compound	symmetry	system	functional	remark	substitution energy [eV]
BiLi2NbO6	R3, rhombohedral	Sn substitutional on Bi (Sn_{Bi}), 1-in-4 replacement	LDA	-	-0.71
ordered SnS1.5Se0.5	Imm2, orthorhombic	Br substitutional on Se (Br_{Se}), 1-in-4 replacement	PBEsol	-	-0.48
AlInN3Sc	P3m1, trigonal	Pb substitutional on In (Pb_{In}), 1-in-4 replacement	LDA	-	2.79
perovskite KMgF3	Pm-3m, #221	substitutional Rb impurity at the K site, substituted fraction x = 1/7	PBE+D3(BJ)	doubtful: it includes the strain energy of another functional's geometry	0.18
ordered Hf0.5Zr0.5Mo2	F-43m, cubic	Ta substitutional on Zr (Ta_{Zr}), 1-in-4 replacement	r²SCAN	doubtful: it includes the strain energy of another functional's geometry	0.41
galena (PbS)	-	P substitutional on S (P_{S}), 1-in-16 replacement	r²SCAN	-	2.03
TaNbW2C4	P3m1	Bi substituting for Nb, 1 in 4	PET-OMAD-S (machine-learned potential)	-	7.55
Ge5Si3	P3m1	Bi substituting for Ge (site 4 of 5), 1 in 45	PET-OMat-S (machine-learned potential)	-	1.19
NbS4W	P-6m2, hexagonal	Bi substitutional on S (Bi_{S}) (next to 3 Nb), 1-in-16 replacement	PBE+D3(BJ)	-	1.92
GePb	P3m1, trigonal	Bi substitutional on Pb (Bi_{Pb}) (site 1 of 3), 1-in-12 replacement	PBE	doubtful: it includes the strain energy of another functional's geometry	0.28
rhombohedral Sb	-	Ge on a lattice site (Ge_{Sb}), 1-in-32 replacement	SevenNet-l3i5 (machine-learned potential)	-	0.29
6H-Ba3LiO9Ru2	-	Pt substitutional on Ru (Pt_{Ru}), 1-in-4 replacement	PBE	not the ground state; doubtful	2.04
KLaTi2O6	P4/mmm	Ba substituting for La, 1 in 4	WC	doubtful: it includes the strain energy of another functional's geometry	3.62
GeN4Si2	P21/m, monoclinic	C substitutional on N (C_{N}) (site 2 of 4), 1-in-16 replacement	SevenNet-0 (machine-learned potential)	-	3.25
tetragonal AgGaS2	-	Zn substitutional on Ga (Zn_{Ga}), 1-in-8 replacement	PET-OMat-S (machine-learned potential)	-	0.41
BiKTe2	R-3m, rhombohedral	As substitutional on Te (As_{Te}), doped at 1 in 14, biaxially strained by -0.8% in the (0001) plane	LDA	doubtful: it includes the strain energy of another functional's geometry	1.79
C2SiTa	P63mc, hexagonal	Al substitutional on Si (Al_{Si}), 1-in-8 replacement	PBE	-	-0.43
Au2CNa4Se	Amm2, orthorhombic	Te substitutional on Se (Te_{Se}), 1-in-4 replacement	PW91	doubtful: it includes the strain energy of another functional's geometry	0.64
K2As2SnS6	P-3	Cd substituting for As, 1 in 6	optB88-vdW	-	1.00
ZrTi2	P-6m2	Mo substituting for Zr, 1 in 12	r²SCAN	-	0.13
Cu4Cl3Br	P3m1	Se substituting for Cl (site 3 of 3), 1 in 12	PBEsol	-	0.65
Ir3O8W	Cmmm, orthorhombic	P substitutional on O (P_{O}) (site 1 of 3), 1-in-16 replacement	PBE	-	1.57
rock salt CsF	Fm-3m, cubic	K substitutional on Cs (K_{Cs}), 1-in-16 replacement	r²SCAN	-	0.07
CaCd2P2	P-3m1, trigonal	As substitutional on P (As_{P}), 1-in-12 replacement	MACE-MPA-0 (machine-learned potential)	-	0.00
W2SSe3	P3m1	As substituting for Se (site 2 of 3), 1 in 12	LDA	-	1.44
ordered CoGe0.25Si0.75	R3, rhombohedral	Ga substitutional on Ge (Ga_{Ge}), 1-in-4 replacement	PET-OMat-S (machine-learned potential)	-	-0.30
Ca4GeN4	P21/c, monoclinic	Sb substitutional on Ge (Sb_{Ge}), 1-in-4 replacement	r²SCAN	doubtful: it includes the strain energy of another functional's geometry	2.38
ordered W0.5Mo0.5Al5	P312, trigonal	Cd substitutional on Al (Cd_{Al}) (site 2 of 5), 1-in-30 replacement	PBE	-	1.48
ordered W0.5Mo0.5Se2	P-6m2, hexagonal	Fe substitutional on Mo (Fe_{Mo}), 1-in-4 replacement	PET-OMat-S (machine-learned potential)	doubtful: it includes the strain energy of another functional's geometry	1.99
ordered Ta0.5Nb0.5C	P-6m2, hexagonal	S substitutional on C (S_{C}) (next to 3 Nb and 2 Ta), 1-in-16 replacement	PBE	-	1.26
willemite-II Si3N4	I-43d	S substituting for N, 1 in 16	PBEsol+D3(BJ)	doubtful: it includes the strain energy of another functional's geometry	5.03
HfO4V	Cmmm, orthorhombic	In substitutional on Hf (In_{Hf}), 1-in-4 replacement	PBEsol	-	5.68